α-cristobalite SiO2(101) with a single-silanol density of 4.9 nm⁻², band of the bend of OH bonded to Hf (mixed with the Hf-O stretch of OH bonded to Hf; bend of OH bonded to Hf and Si; one mode per cell) at the reacting site after the step Hf-O-H* + SiCl4 → Hf-O-SiCl3* + HCl (earlier: HfCl4 binds at O-H and loses Cl as HCl, then H2O replaces the grafted group's Cl with OH, releasing HCl (three times)), cell area 1.6 nm²; r²SCAN+rVV10 (remark: such values missed their lab check in r2SCAN+rVV10; the product may have lower forms; less sure, as it couples to atoms that were held); harmonic vibrational frequency: 511 cm⁻¹
zinc monoselenide, H-N pair (H_i–N_Se), charge 0, C3v symmetry, local vibrational mode: the 2nd highest of 4, a bend or wag of H across its bond to N, 2-fold degenerate; DFT-r2SCAN; harmonic frequency: 818 cm⁻¹; harmonic vibrational frequency (64-site supercell, single k-point): 827 cm⁻¹; ν̃_harm (¹⁴N → ¹⁵N at the defect's N): 816 cm⁻¹
β-phase Si3N4 (0001) surface with areal densities of 6.0 NH2/nm² and 6.0 NH/nm², gain peak (mostly the twist of NH2 bonded to two Si; the higher in wavenumber of 2 such) in the infrared difference spectrum (after less before, reacting groups only, field normal to the surface, 20 cm-1 line width) of the step N-MoF5* + NH3 → N-MoF4(NH2)* + HF (earlier: MoF6 binds at N-H and loses F as HF; one surface proton had also moved), cell area 1.5 nm²; r²SCAN+rVV10 (remark: such values missed their lab check in r2SCAN+rVV10; the product may have lower forms); harmonic vibrational frequency: 1129 cm⁻¹
m-hafnium dioxide, O-Si pair (O_i–Si_Hf), charge -2, at a 3-fold site of O, C1 symmetry, local vibrational mode: the highest of 3, mainly a stretch of O-Si; DFT-r2SCAN (remark: its lab check passed, but had no case like this); harmonic frequency: 972 cm⁻¹; harmonic vibrational frequency with silicon-30 substituted for the defect's silicon-28 atom: 967 cm⁻¹; harmonic LVM frequency with one ¹⁶O located 1.64 Å from the defect Si replaced by ¹⁸O: 938 cm⁻¹